Computed values

## gaseous CoF2, name: cobalt difluoride
G0W0@ωB97X-D3(BJ)//ωB97X-D3(BJ) results
remark: not checked against measurements
binding energy of occupied level 1 (counted from the highest, with levels of like energy grouped): 11.8 eV
binding energy of occupied level 2 (counted from the highest, with levels of like energy grouped): 13.0 eV
binding energy of occupied level 3 (counted from the highest, with levels of like energy grouped): 13.2 eV
binding energy of occupied level 4 (counted from the highest, with levels of like energy grouped): 14.2 eV
binding energy of occupied level 5 (counted from the highest, with levels of like energy grouped): 14.4 eV
binding energy of occupied level 6 (counted from the highest, with levels of like energy grouped): 14.7 eV

## CH3Br* → CH3* + Br* step on ZrSi2(021) with Si termination and axes c < a < b
RPBE//rev-vdW-DF2 results
remark: not checked against measurements
reaction energy (each species adsorbed separately): -2.10 eV

## Pca2₁ HfO2 with 6.25% La on cation sites and compensating vacancies on 1.56% of O sites, dopants filling adjacent cation planes perpendicular to the b axis in turn, fully relaxed Hf30La2O63 supercell
r2SCAN+rVV10 results
remark: not checked against measurements
lattice constant a: 5.263 Å
lattice constant b: 5.048 Å
lattice constant c: 5.086 Å

## tetragonal niobium phosphide (NbP) (No. 109), isolated 0.67 nm thick (100) slab, thickness: 4 atomic layers, adsorbate: O (ordered, top side only), coverage: 2.6 atoms/nm²
PBEsol on rescaled r2SCAN geometries results
remark: functionals differ widely on its moments
largest atomic magnetic moment: 0.00 μB

## cubic OsAl (No. 221), Ti_Os, chemical potentials bounded by the elemental phases or spontaneous vacancy formation, competing compounds not considered
optB86b-vdW on r2SCAN geometries results
remark: not checked against measurements
solution energy (Os-rich, Ti from bulk Ti): -0.22 eV
solution energy (Al-rich, Ti from bulk Ti): -0.96 eV

## TiSi2(111) surface reaction SiH2I2* → SiHI2* + H* (C54 structure, Si-terminated slab, 10.3 at./nm² of preadsorbed Cl), cell cross-section 1.36 nm^2
harmonic transition-state theory on r2SCAN+rVV10//rev-vdW-DF2 results
remark: the same calculation in rev-vdW-DF2 missed its lab check on clean surfaces' barriers; the surface itself rearranges; the layer rearranges into a lower form than its reference; the layer has a lower arrangement that the search missed; counts from the reactant's rearranged layer; may include a further rebuilding of the surface; the barrier may be too low, as DFT didn't follow the whole path
log10 of the forward rate constant in s⁻¹ (200 °C): -3.7
log10 of the forward rate constant in s⁻¹ (300 °C): -0.7
log10 of the forward rate constant in s⁻¹ (400 °C): 1.3

## sublimation 1/2 Ca2(C9H21N2O)2(hmds)2(s) → CaC15H39N3OSi2(g) (C9H21N2O has SMILES CCC([O-])(CN(C)C)CN(C)C), molecular crystal, space group Pbca, 4 formula units per primitive cell, hypothetical packing copied from the Sr analogue
PBE0-D4//rev-vdW-DF2 results
remark: the same calculation in rev-vdW-DF2 missed its lab check on differences between like compounds
static sublimation energy (no vibrations): 200.1 kJ/mol
sublimation enthalpy at 298 K (estimated as the static energy minus 2RT): 195.2 kJ/mol

## tetragonal molybdenum disilicide (MoSi2) (No. 139), isolated 2.27 nm thick (110) slab, number of atomic layers: 10, T: 300 K, transport axis: [1-1-1]
PBEsol + non-self-consistent spin-orbit coupling on rescaled r2SCAN geometries results
remark: not checked against measurements
ballistic conductance per width: 7.65 G₀/nm
ballistic conductance per cross-sectional area: 0.262 ×10¹⁵ S/m²
ratio to the bulk's ballistic conductance per area: 1.69
ratio to the bulk's conductivity (at the same constant relaxation time): 0.992